Computed values

1. β-trisilicon tetranitride, silicon-site chromium (Cr_Si), charge -2, spin 2, about Cs symmetry, nucleus: N with 2 Si at 1.65 to 1.66 Å and 1 Cr at 1.94 Å, 1.94 Å from the atom with the most spin: HSE06 isotropic ¹⁴N hyperfine coupling a -3.49 MHz, axial ¹⁴N hyperfine coupling b (A∥ = a + 2b) 0.15 MHz, net spin on the atom (in its Voronoi cell) 0.040 electrons, net s spin on the atom (in its PAW sphere) -0.005 electrons, net p spin on the atom (in its PAW sphere) -0.013 electrons